optB88-vdW//rev-vdW-DF2 predicts that the reaction Rh(MeCp)(chd)* → Rh(cyclo[C(CH2)CHCHCHCH])(chd)* + H* on Rh(111) precovered with 10.2 H per nm² (1.57 nm² cell, chd: 1,3-cyclohexadiene) (remark: the same calculation in rev-vdW-DF2 missed its lab check on clean surfaces' barriers) has an Ea from the adsorbed reactant of 0.55 eV and a ΔETS relative to the clean surface (gas-phase reference for both) of 0.19 eV.
rev-vdW-DF2 gives Ru(acac)2(CO)2(ads) → Ru(acac)2(CO)(ads) + CO(ads) on B-precovered Ru(0001) (23.9 B/nm²) (1.59 nm² cell, acac: acetylacetonate) (remark: this method missed its lab check on clean surfaces' barriers; the surface itself rearranges; the barrier may be too high, as the path starts above the reactants' lowest state; the saddle has no imaginary mode on a rigid slab; the search may have missed a lower arrangement of the layer) an Ea from the adsorbed reactant of 1.10 eV.